1. ordered In0.25Ga0.75Te0.75S0.25 [P3m1, #156], neutral In on the S site, 32-atom cell, μ_i = μ_i(pure element): r²SCAN+D3(BJ) defect formation enthalpy ΔH_f 3.18 eV
2. FeCo5Al6 [Cmmm]: HSE06 (remark: doubtful: it includes the strain energy of another functional's geometry) formation energy from the elements -0.39 eV atom⁻¹
3. Ca2TiRh4As3 [P-4m2, #115]: optB88-vdW average DOS within approximately ±0.4 eV of the Fermi level 0.616 states/eV per atom
4. Cs2YbBr4 [I4/mmm]: PET-OMat-S (machine-learned potential) mean atomic volume 41.0 Å³/atom